formula  symmetry  method  wavelength of the dip in reflectivity [nm]  dip reflectance [%]
YPt₆Ge  P4/mmm, tetragonal  r2SCAN meta-GGA  510  54
Hf₂AuB₂  Cmmm, orthorhombic  r2SCAN meta-GGA  440  35
CaGa₄  C2/m, monoclinic  r2SCAN meta-GGA  630  57
Sc₄Rh₁₂P  Im-3m, cubic  r2SCAN meta-GGA  520  51
NbCrMnAl  F-43m, cubic  r2SCAN meta-GGA  520  52
CaRu4P3  P4/mmm  r2SCAN meta-GGA  560  39
UAl3  Pm-3m  r2SCAN meta-GGA  390  51
YMg₉Zn₂  I4₁/amd, tetragonal  r2SCAN meta-GGA  600  74
BiInSe2  R-3m  r²SCAN+rVV10  450  51
Ti₄VBi₂  I4/mcm, tetragonal  r2SCAN meta-GGA  410  50
stannite Cu₂HgSnSe₄  -  r2SCAN meta-GGA  440  25
SrCaGaSi  Amm2, orthorhombic  r2SCAN meta-GGA  510  38
Hf₂Ni₂Ag  P4/mbm, tetragonal  r2SCAN meta-GGA  430  45
LaYTe₂  R3m, rhombohedral  r²SCAN+rVV10  530  15
Sr2Pd4AgBi3  P-4m2  r²SCAN+rVV10  720  48
Nb2Se3  C2/m  r²SCAN+rVV10  470  29
Zr₅Ga₂Bi₂  Cmce, orthorhombic  r2SCAN meta-GGA  420  40
Sc₆PtSb₂  P-62m, hexagonal  r2SCAN meta-GGA  500  35
ZrTi4Cu  P4/mmm  r2SCAN meta-GGA  420  48
SrCaIrSi  R3m, rhombohedral  r²SCAN+rVV10  610  41
Sc₃Hf₃TaN₈  R-3m, rhombohedral  r2SCAN meta-GGA  640  3
Y₂MgCo₂  P4/mbm, tetragonal  r2SCAN meta-GGA  600  55
La3Pt4As2  C2/m  r2SCAN meta-GGA  410  40
Ca₃BiTe₄  I4/mmm, tetragonal  r²SCAN+rVV10  590  11